DFT results

aqueous-phase Ge-O bond scission by HF in the SiGe oxide model cluster Ge(OH)₃-OSiH₃, associative pathway, 6 additional explicit waters, etchant concentration 1 mol/L by r2SCAN-D4/SMD//B3LYP-D4 (remark: this method missed its lab check) -> relative Gibbs energy of the post-reaction complex (25 °C, separated reactants as zero) 18.9 kJ mol⁻¹
dissociation of adsorbed CH₃CH₂I into adsorbed CH₃CHI and H on F-precovered Ru(0001) (11.8 F atoms per nm²), surface cell area 1.02 nm² by optB88-vdW//rev-vdW-DF2 (remark: the same calculation in rev-vdW-DF2 missed its lab check on clean surfaces' barriers; the barrier may be far too high, as the path may not begin at the reactant's lowest pose; the clean surface's value is doubtful) -> ΔΔE_TS (covered − clean, each vs. gas phase) 1.64 eV